ωB97M-V//ωB97X-D3(BJ) run on the gas-phase insertion TaH3Cp2 + SiH2 → TaH2(SiH3)Cp2 finished: transmission coefficient κ (Eckart tunneling, highest TS, 100 °C) = 1, transmission coefficient κ (Eckart tunneling, highest TS, 200 °C) = 1, transmission coefficient κ (Eckart tunneling, highest TS, 300 °C) = 1, transmission coefficient κ (Eckart tunneling, highest TS, 400 °C) = 1
r2SCAN run on a-GaZnO (Ga:Zn = 1:1), O atom (bonded to 1 Ga and 3 Zn; 3.16 Å from the defect) at an O vacancy (charge 0; the missing O was bonded to 2 Ga and 1 Zn; nearest metals Ga at 1.6 Å, Zn at 1.7 Å, Ga at 2.8 Å, Zn at 3.0 Å and Ga at 3.2 Å) (remark: not checked against measurements; a learned potential made the glass; with the core hole its sign may differ) finished: O 1s binding energy shift in the initial-state approximation, relative to the O mean in the pristine film = -0.53 eV, O 1s binding energy shift without final-state effects, relative to the same atom in the absence of the defect = -0.25 eV